First-principles data

Formula	Case	Method	Remark	Result
dimerized Si(100) (2×1) with a monolayer of H, one on each dimer atom	Cl atom (in ClOS; bonded to S) of reacted SOCl2 (split into ClOS (on Si) and Cl (on Si)), 0.85 nm⁻² coverage	r2SCAN+rVV10	other products may be lower	bond length Cl-S 2.05 Å; height above the adsorbate-free surface's top heavy atom 2.9 Å
gaseous sulfuryl chloride (SO2Cl2)	Cl atom (bonded to S; one of 2 alike), isolated gas-phase molecule	r2SCAN+rVV10	-	bond length Cl-S 2.03 Å